The reaction Cl(g) → Cl(surface) on initially bare GaN(10-10), after adsorbing 2.0 Cl per nm² (0.99 nm² cell) was studied in RPBE//r²SCAN+rVV10 (remark: not checked against measurements), where its coverage-averaged reaction energy, 0 → this coverage equals -2.45 eV.

The reaction Cl(g) → Cl(surface) on Cl-covered Rh(111) at a coverage of 12.1 Cl atoms/nm², starting from the clean surface (0.75 nm² supercell) was studied in rev-vdW-DF2//r²SCAN+rVV10 (remark: r2SCAN+rVV10 missed its lab check; a rebuilt layer, which a real surface needn't reach; r2SCAN+rVV10's magnetism here may be an artefact), where its coverage-averaged reaction energy, 0 → this coverage equals -2.81 eV.

The reaction 1/2 I2(g) → I(surface) on originally adsorbate-free Si(111) in the (2×2) adatom/rest-atom reconstruction, with 7.8 I nm⁻² added by adsorption (1.53 nm² supercell) was studied in RPBE//r²SCAN+rVV10 (remark: r2SCAN+rVV10 missed its lab check on metals; a rebuilt layer, which a real surface needn't reach), where its coverage-averaged reaction energy, 0 → this coverage equals -1.06 eV and its mean ΔE_rxn from 5.2 nm⁻² up to this coverage equals -0.37 eV.

Within RPBE//r²SCAN+rVV10, the reaction 1/2 O2(g) → O(surface) on clean GaAs(110) surface after uptake of 0.7 O atoms/nm² (1.35 nm² supercell) (remark: r2SCAN+rVV10 missed its lab check on metals; a rebuilt layer, which a real surface needn't reach) is found to have a coverage-averaged reaction energy, 0 → this coverage of -1.70 eV.

The reaction I(g) → I(surface) on I-covered Ge(100) at 9.4 I atoms/nm², starting from the clean p(2×2) buckled-dimer surface (1.28 nm² supercell) was studied in rev-vdW-DF2//r²SCAN+rVV10 (remark: r2SCAN+rVV10 missed its lab check on metals; a rebuilt layer, which a real surface needn't reach), where its coverage-averaged reaction energy, 0 → this coverage equals -2.16 eV.

The reaction NH2(surface) + 1/2 F2(g) → F(surface) + 1/2 N2(g) + H2(g) on reconstructed α-cristobalite SiO2(101) bearing NH2, after substitution of 3.7 NH2/nm² by F (1.63 nm² supercell) was studied in r²SCAN+rVV10 (remark: not checked against measurements; the surface is metastable, as it has a lower form), where its coverage-averaged reaction energy, 0 → this coverage equals -2.65 eV.

The reaction O(surface) + H2S(g) → S(surface) + H2O(g) on initially bare tetragonal SrTiO3(001), SrO-ended, after replacing 9.9 O per nm² by S (1.21 nm² supercell) was studied in RPA@PBEsol//r²SCAN+rVV10 (remark: not checked against measurements; the slab may be too thin; this coverage is unstable against its neighbours, or a lower structure was missed), where its coverage-averaged reaction energy, 0 → this coverage equals 0.12 eV.

The reaction H(surface) + 1/2 Cl2(g) → Cl(surface) + 1/2 H2(g) on 4H-SiC(000-1), with one H on each top C atom, after replacing 3.1 H per nm² by Cl (0.98 nm² cell) was studied in HSE06//r²SCAN+rVV10 (remark: r2SCAN+rVV10 missed its lab check on metals; on the hexagonally stacked one of this polytype's two terraces), where its coverage-averaged reaction energy, 0 → this coverage equals 0.00 eV.

Within RPBE//r²SCAN+rVV10, the reaction HBr(g) → HBr(surface, split or whole) on initially bare α-Al2O3(1-102), after adsorbing 1.6 HBr per nm² (1.22 nm² cell) (remark: not checked against measurements) is found to have a coverage-averaged reaction energy, 0 → this coverage of -1.41 eV and a mean ΔE_rxn from 0.8 nm⁻² up to this coverage of -1.40 eV.

Within rev-vdW-DF2//r²SCAN+rVV10, the reaction HCl(g) → HCl(surface, split or whole) on bare ZrO2(001) (monoclinic, rearranged, 0.9 HCl adsorbed per nm²) (1.07 nm² supercell) (remark: not checked against measurements) is found to have a coverage-averaged reaction energy, 0 → this coverage of -2.56 eV.